Simulation summary

When the gas-phase reaction As(OMe)3 + NH3 → As(NH2)(OMe)2 + MeOH is calculated with PBE0-D3(BJ), the magnitude of the transition state's imaginary frequency is 464 cm-1, the N-H distance in the transition state (breaking bond) is 1.411 Å, the As-O distance in the transition state (breaking bond) is 2.157 Å, the O-H distance in the transition state (forming bond) is 1.089 Å and the As-N distance in the transition state (forming bond) is 2.072 Å.